DFT results

- reaction Hf(CH3)2(NH3)Cp2* → Hf(CH3)2Cp2* + NH3* on Hf/N-terminated HfN(100): RPBE//rev-vdW-DF2 (remark: this method puts whole depositions too far uphill; an adsorbate's ring lies on the surface, and has nearly left its metal; an adsorbed state has a lower form, perhaps behind a barrier) ΔrE for separately adsorbed species -0.90 eV
- surface reaction CH₃N(CH₃)CHCH_ads → N(CH₃)₂_ads + C₂H₂_ads on NiAl(100), Al termination: r2SCAN+rVV10//rev-vdW-DF2 (remark: not checked against measurements) ΔrE for separately adsorbed species -0.40 eV
- H₂O₂* dissociation to OOH* and H* on the Ir(111) surface with 1.9 preadsorbed EtCp ligands per nm², 1.61 nm² cell: r2SCAN+rVV10//rev-vdW-DF2 (remark: not checked against measurements; an adsorbed state may be short-lived) ΔrE for separately adsorbed species -0.06 eV
- reaction AlH2(MeCp)* → AlH2* + (MeCp)* on Al-terminated D023-ZrAl3(110): rev-vdW-DF2 (remark: this method puts whole depositions too far uphill) ΔrE for separately adsorbed species 0.44 eV
- bare InP(110), etch step (*Br)(*P)InBr2 → the surface without it + InBr3(g) (InBr3 leaving; once the site has reacted with 3 Br2), 1.47 nm² cell: ωB97M-V//r2SCAN+rVV10 (remark: not checked against measurements) overall reaction energy to the desorbed products 1.55 eV, desorption energy of the gaseous reaction product 2.05 eV
- H₂O* + O* → 2 OH* reaction on ruthenium (101̄5) predosed to 8.9 O per nm², 1.35 nm² cell: rev-vdW-DF2 (remark: not checked against measurements; the layer rearranges into a higher form than its reference, and a lower one may exist; the search may have missed a lower arrangement of the layer) ΔrE for separately adsorbed species -0.14 eV
- reaction Rh(CH3C(O)CHC(CH2)O)(acac)2* → Rh(acac)2* + CH3C(O)CHC(CH2)O* on Rh(111) precovered with 23.5 B per nm², 1.57 nm² cell, acac: acetylacetonate: r2SCAN+rVV10//rev-vdW-DF2 (remark: this method puts whole depositions too far uphill; the surface itself rearranges; the layer rearranges into a lower form than its reference; the layer rearranges into a higher form than its reference, and a lower one may exist; the layer has a lower arrangement that the search missed; the search may have missed a lower arrangement of the layer; the slab's lower magnetic state isn't used) ΔrE for separately adsorbed species -3.05 eV
- W(110) with 5.3 Cl per nm² on its terrace, etch step *WOCl2 + *Cl → WOCl3(g) (the W is an adatom, and takes Cl from the terrace), 1.13 nm² cell: rev-vdW-DF2//r2SCAN+rVV10 (remark: not checked against measurements) reaction energy to the adsorbed products, before desorption -0.01 eV